Computed values

Li3(SO4)Br (space group P63mc, hexagonal), element: Li, temperature: 600, vacancies: 2 by PET-MAD, by classical dynamics => log10 of Li's tracer diffusion coefficient (or its upper limit) at 600 K with 2% of its sites empty, in dynamics under a universal potential -6.27 cm²/s, log10 of Li's ionic conductivity (or its upper limit) at 600 K with 2% of its sites empty, in dynamics under a universal potential -1.27 S/cm